Computed values

Task: estimate the LAK with a full core hole on r²SCAN geometries result for an O atom (of a hydroxyl; neighbours Ga at 1.88 Å (which has 4 O), Ga at 1.91 Å (5 O); H at 0.997 Å; 1.0 Å from the defect) at interstitial H (charge +1; as a hydroxyl; nearest metals Ga at 2.5 Å, Ga at 2.6 Å, Ga at 2.6 Å, Ga at 2.7 Å and Ga at 3.3 Å) in a-GaZnO (Ga:Zn = 5:1) (1 eV broadening, energy scale calibrated to ZnO's measured peak) (remark: not checked against measurements; a learned potential made the glass; includes a lasting rearrangement of the glass).
Answer: O K-edge absorption cross section at the 1st of 2 peaks 0.77 Mb and cross section at the 2nd of 2 maxima in the O K-edge NEXAFS 1.37 Mb